Calculated properties

At the TM level, Pt₃Au [Pm-3m] (remark: doubtful) shows an electronic DOS in a window of about ±0.4 eV centered on the Fermi energy of 1.124 states/eV per atom.

At the WC level, CrIr₃ [Pm-3m] shows an electronic DOS in a window of about ±0.4 eV centered on the Fermi energy of 0.753 states/eV per atom, a spin polarisation of the electronic states near the Fermi level of 35.43 % and a largest local spin magnetic moment μ_spin of 1.555 μ_B.

At the DFT-LDA level, TaNiP [Pnma] shows an electronic DOS in a window of about ±0.4 eV centered on the Fermi energy of 0.353 states/eV per atom.

According to MGGAC, Fe₂CuCo₂NiGa₂ [P-4m2] has an electronic DOS in a window of about ±0.4 eV centered on the Fermi energy of 0.435 states/eV per atom, a spin polarisation of the electronic states near the Fermi level of -22.32 % and a largest local spin magnetic moment μ_spin of 2.958 μ_B.